DFT results

According to HSE06, the vacancy–Al complex (V_{N}–Al_{Si}) in β-trisilicon tetranitride (P63/m, no. 176) (lowest-energy structure taken separately for each charge) (remark: not checked against measurements) has a lowest principal value of the force dipole tensor at defect charge q = 0 (positive when it dilates the crystal) of -4.2 eV, an intermediate principal elastic dipole component, charge 0 (sign convention: positive = expansive) of -0.2 eV and a maximum eigenvalue of the elastic dipole tensor P_ij for q = 0 (positive = expansive) of 3.4 eV. At the HSEsol level, Ag at the Ga position in wurtzite gallium mononitride (P63mc, no. 186) (lowest-energy structure taken separately for each charge) (remark: not checked against measurements) shows a P_min (q = -1, E_F at VBM), lowest principal value of the elastic dipole tensor P_ij (P > 0 for expansion) of 8.1 eV, an intermediate principal value of the elastic dipole tensor (positive = expansive) for charge state -1, Fermi level at the VBM of 10.8 eV and a P_1 in the -1 charge state for E_F = E_v (elastic dipole principal values ordered P_1 ≥ P_2 ≥ P_3, positive for dilatation of the crystal) of 10.8 eV. According to r2SCAN, Cu on Al's site in rhombohedral LaAlO3 (R-3c) (in its lowest form at each charge) (remark: rough, as the host's stress is far from linear; not checked against measurements) has a P_min (q = -2, E_F at VBM), lowest principal value of the elastic dipole tensor P_ij (P > 0 for expansion) of 16.3 eV, an intermediate principal value of the elastic dipole tensor (positive = expansive) for charge state -2, Fermi level at the VBM of 18.2 eV and a P_1 in the -2 charge state for E_F = E_v (elastic dipole principal values ordered P_1 ≥ P_2 ≥ P_3, positive for dilatation of the crystal) of 18.2 eV. According to HSEsol, the Mg–F complex (Mg_{In}–F_{O}) in cubic indium sesquioxide (lowest-energy structure taken separately for each charge) (remark: not checked against measurements) has a lowest principal value of the force dipole tensor at defect charge q = 0 (positive when it dilates the crystal) of -4.4 eV, an intermediate principal elastic dipole component, charge 0 (sign convention: positive = expansive) of -3.6 eV and a maximum eigenvalue of the elastic dipole tensor P_ij for q = 0 (positive = expansive) of -2.9 eV. According to DD-r²SCAN, Y at the Ga position in indium gallium zinc oxide (P2/m, no. 10) (no cation disorder, lowest-energy defect geometry at each charge) (remark: not checked against measurements) has a lowest principal value of the force dipole tensor at defect charge q = 0 (positive when it dilates the crystal) of 13.0 eV, an intermediate principal elastic dipole component, charge 0 (sign convention: positive = expansive) of 15.9 eV and a maximum eigenvalue of the elastic dipole tensor P_ij for q = 0 (positive = expansive) of 17.5 eV. At the HSE06 level, the H–vacancy complex (H_{i}–V_{O}) in zircon-type ZrSiO4 (lowest-energy structure taken separately for each charge) (remark: not checked against measurements) shows a P_min (q = -1, E_F at VBM), lowest principal value of the elastic dipole tensor P_ij (P > 0 for expansion) of -7.6 eV, an intermediate principal value of the elastic dipole tensor (positive = expansive) for charge state -1, Fermi level at the VBM of -0.5 eV and a P_1 in the -1 charge state for E_F = E_v (elastic dipole principal values ordered P_1 ≥ P_2 ≥ P_3, positive for dilatation of the crystal) of 5.8 eV. At the r2SCAN level, C on Ge's site next to interstitial F in diamond-cubic Ge (Fd-3m) (in its lowest form at each charge) shows a P_min (q = -1, E_F at VBM), lowest principal value of the elastic dipole tensor P_ij (P > 0 for expansion) of -9.2 eV, an intermediate principal value of the elastic dipole tensor (positive = expansive) for charge state -1, Fermi level at the VBM of -8.5 eV and a P_1 in the -1 charge state for E_F = E_v (elastic dipole principal values ordered P_1 ≥ P_2 ≥ P_3, positive for dilatation of the crystal) of -8.1 eV. At the r2SCAN level, the H–O complex (H_{i}–O_{N}) in sinoite (disilicon dinitride oxide) (lowest-energy structure taken separately for each charge) (remark: not checked against measurements) shows a lowest principal value of the force dipole tensor at defect charge q = 0 (positive when it dilates the crystal) of -3.4 eV, an intermediate principal elastic dipole component, charge 0 (sign convention: positive = expansive) of 1.5 eV and a maximum eigenvalue of the elastic dipole tensor P_ij for q = 0 (positive = expansive) of 12.2 eV.